Simulation summary

1. La4BiAsSe2 (P2/m): HSE06 density of states within about 0.4 eV of the Fermi level 0.360 states/eV per atom
2. Ag₅Al (Cm): BEEF-vdW density of states within about 0.4 eV of the Fermi level 0.260 states/eV per atom
3. NiPW (P31m): TM density of states within about 0.4 eV of the Fermi level 0.584 states/eV per atom
4. ReO3-type titanium(III) fluoride, Cl at the F position (ClF), 1 of 24 replaced: HSE06 density of states within about 0.4 eV of the Fermi level 0.000 states/eV per atom, net spin moment of the cell 8 μB, largest spin moment on one atom 0.791 μB
5. Al₃NiPt₂ (P-4m2), Fe at the Al position (FeAl) (site 1 of 3), 1 of 12 replaced: HSE06 (remark: doubtful: the cell isn't fully relaxed) density of states within about 0.4 eV of the Fermi level 0.362 states/eV per atom, spin polarisation near the Fermi level -10.87 %, net spin moment of the cell 7.445 μB, largest spin moment on one atom 3.596 μB
6. Ca4Ag3Ge (R-3m), neutral B interstitial, 32-atom cell: LDA density of states within about 0.4 eV of the Fermi level 0.471 states/eV per atom
7. C₃Ta₂Ti (Pmmm), N at the C position (NC) (site 2 of 4), 4.17% N-doped: HSE06 density of states within about 0.4 eV of the Fermi level 0.253 states/eV per atom
8. TiWAl6 (C2/m), neutral Ti-on-Al antisite (next to 8 Al, 1 Ti and 3 W), 24-atom cell: rev-vdW-DF2 density of states within about 0.4 eV of the Fermi level 0.424 states/eV per atom
9. BaLi₃Nb₄O₁₂ (Im-3): r2SCAN density of states within about 0.4 eV of the Fermi level 0.141 states/eV per atom
10. HfSe₄Ti (P-3m1), Sc at the Hf position (ScHf), 1 of 6 replaced: rVV10 density of states within about 0.4 eV of the Fermi level 0.339 states/eV per atom
11. Au₈In₃La₃ (C2/m), neutral Au-site vacancy (VAu) (6-fold site), 28-atom simulation cell: r2SCAN density of states within about 0.4 eV of the Fermi level 0.528 states/eV per atom
12. aluminium diboride (AlB₂) (P6/mmm), Cu at the Al position (CuAl), 1 of 8 replaced: SCAN density of states within about 0.4 eV of the Fermi level 0.122 states/eV per atom
13. Ba₂HgIn (Immm): optB88-vdW density of states within about 0.4 eV of the Fermi level 0.712 states/eV per atom
14. Al₂C₂NTi₅ (R-3m), neutral Al-site vacancy (VAl), 40-atom simulation cell: PBEsol density of states within about 0.4 eV of the Fermi level 0.470 states/eV per atom
15. BaFMnP (P4/nmm): r2SCAN density of states within about 0.4 eV of the Fermi level 0.277 states/eV per atom, spin polarisation near the Fermi level -37.72 %, largest spin moment on one atom 4.310 μB
16. AsNiPZr₂ (P6₃/mmc), neutral antisite P on the As sublattice (PAs), 30-atom simulation cell: r2SCAN density of states within about 0.4 eV of the Fermi level 0.261 states/eV per atom
17. IrSrZn₂ (R3m), Y at the Sr position (YSr), 1 of 8 replaced: vdW-DF-C09 density of states within about 0.4 eV of the Fermi level 0.454 states/eV per atom
18. LaSn₆V₆ (P6/mmm): r2SCAN+rVV10+SOC density of states within about 0.4 eV of the Fermi level 0.595 states/eV per atom
19. A15 chromium metal: r2SCAN-L density of states within about 0.4 eV of the Fermi level 0.807 states/eV per atom
20. Ag₆BiMg (P-6m2): r2SCAN+SOC density of states within about 0.4 eV of the Fermi level 0.304 states/eV per atom
21. TaNbCN (P3m1), neutral Nb vacancy (site 3 of 3), 48-atom cell: r2SCAN density of states within about 0.4 eV of the Fermi level 0.337 states/eV per atom
22. ZrS (P4/nmm), W substituting for Zr, 5% W: PBEsol density of states within about 0.4 eV of the Fermi level 0.543 states/eV per atom
23. SrLaIr2Ga2 (P-3m1), Ru substituting for Ir, 1 in 8: HSE06 density of states within about 0.4 eV of the Fermi level 0.485 states/eV per atom
24. WCrB (Immm), neutral Cr vacancy, 30-atom cell: PBEsol density of states within about 0.4 eV of the Fermi level 0.539 states/eV per atom
25. Ca₂Ga₄Ir₃Zn (P-4m2), neutral antisite Ir on the Ca sublattice (IrCa), 30-atom simulation cell: HSE06 density of states within about 0.4 eV of the Fermi level 0.357 states/eV per atom
26. Ba2MnO4 (I4/mmm), Cs substituting for Ba, 1 in 10: PBEsol (remark: not the ground state) density of states within about 0.4 eV of the Fermi level 0.317 states/eV per atom, spin polarisation near the Fermi level 90.62 %, net spin moment of the cell 14 μB, largest spin moment on one atom 2.320 μB
27. beta-tungsten diphosphide, Zr at the W position (ZrW), 1 of 12 replaced: r2SCAN density of states within about 0.4 eV of the Fermi level 0.185 states/eV per atom
28. P₃Ti₅ (P6₃/mcm), neutral Ti-site vacancy (VTi) (8-fold site), 32-atom simulation cell: PBEsol density of states within about 0.4 eV of the Fermi level 0.850 states/eV per atom
29. AuGa₂PdSr (Cmme), neutral antisite Au on the Ga sublattice (AuGa) (4-fold site), 30-atom simulation cell: HSE06 density of states within about 0.4 eV of the Fermi level 0.402 states/eV per atom
30. BaS₈Ti₄ (R-3m): WC density of states within about 0.4 eV of the Fermi level 0.536 states/eV per atom
31. Hf3Zr3NiSb2 (P31m), neutral Zr vacancy, 27-atom cell: r2SCAN+SOC density of states within about 0.4 eV of the Fermi level 0.783 states/eV per atom
32. NiPV (P-62m), Ag at the Ni position (Ag_Ni), 1 of 9 replaced: r2SCAN (remark: doubtful: the average over energy may be far from the value at the Fermi level itself, and can even change the other way) density of states within about 0.4 eV of the Fermi level 0.862 states/eV per atom